compound	symmetry	case	functional	WF [eV]
Ti$_3$W$_4$	R$\bar{3}$m	(0001) face, 19.0 Å film	LDA	4.74